DFT results

At the rev-vdW-DF2 level, SiH2N(C(CH3)(NCH3))(CH3) adsorbed on Sc/Si-terminated ScSi(010) (axes c < a < b) (remark: the program warned about an electronic state) shows a shortest bond from adsorbate N to surface Sc of 2.25 Å, a shortest bond from adsorbate Si to surface Sc of 2.73 Å, a shortest bond from adsorbate Si to surface Si of 2.85 Å, a shortest bond from adsorbate H to surface Sc of 2.22 Å, a longest C-N bond length within the adsorbate of 1.48 Å and a C-C bond length within the adsorbate of 1.51 Å.